amorphous SiO2 with 4.1 OH per nm², bis(cyclopentadienyl)dimethylhafnium adsorbed on a full inhibitor layer of trimethoxy(propyl)silane (bound by Si(nPr)(OMe)3 + H* → SiC5H13O2* + CH4O; 2.8 per nm²), 1.45 nm² cell by transition-state theory on r2SCAN+rVV10 (remark: not checked against measurements; one patch of a glass that a learned potential made; the slab has a lower form; with estimated vibrations) => log10 of the molecular desorption rate constant in s⁻¹ at 150 °C 12.1